CO2 (carbon dioxide) (space group #136) by r2SCAN+rVV10 -> shear modulus 6 GPa, Young's modulus 14 GPa; vs measured: CO2 (solid, Pa-3): Young's modulus = 13.12 GPa (80 K)
SrCaO2 (space group R-3m) by DFT (r2SCAN) -> shear modulus 68 GPa, Young's modulus 167 GPa
Y2WO6 (yttrium oxytungstate) (space group #19) by DFT (r2SCAN) -> shear modulus 67 GPa, Young's modulus 174 GPa
HfZr26P27 (space group #225) by DFT (r2SCAN) -> shear modulus 83 GPa, Young's modulus 209 GPa
BiAl(BO3)2 (space group #5) by DFT (r2SCAN) -> shear modulus 20 GPa, Young's modulus 50 GPa
MgWRu2 (space group #225) by DFT (r2SCAN) -> shear modulus 127 GPa, Young's modulus 325 GPa
AgSn4Se8 (space group #166) by r2SCAN+rVV10 -> shear modulus 24 GPa, Young's modulus 60 GPa
orthorhombic potassium arsenate monobasic by r2SCAN+rVV10 -> shear modulus 15 GPa, Young's modulus 40 GPa
InGeTe3 (space group #162) by DFT (r2SCAN) -> shear modulus 12 GPa, Young's modulus 29 GPa
Ti4AlGe7 (space group I-4m2) by r2SCAN+rVV10 -> shear modulus 91 GPa, Young's modulus 219 GPa
Mg2O(SO4) (space group #12) by DFT (r2SCAN) -> shear modulus 36 GPa, Young's modulus 91 GPa
ScZr2Sb (space group #63) by r2SCAN+rVV10 -> shear modulus 43 GPa, Young's modulus 110 GPa
LiCu2 (space group #227) by DFT (r2SCAN) -> shear modulus 40 GPa, Young's modulus 104 GPa
Nb3Sn (niobium-three-tin) (space group #86) by DFT (r2SCAN) -> shear modulus 33 GPa, Young's modulus 94 GPa; vs measured: Nb3Sn (A15, Pm-3n): Young's modulus = 130 GPa (polycrystal, 300 K, reacted layer, about 1-2 at.% Cu, slightly Sn-poor, vibrating reed)
La3Ni2Ga3 (space group #12) by DFT (r2SCAN) -> shear modulus 29 GPa, Young's modulus 75 GPa
La2C2Cl (space group #15) by r2SCAN+rVV10 -> shear modulus 30 GPa, Young's modulus 77 GPa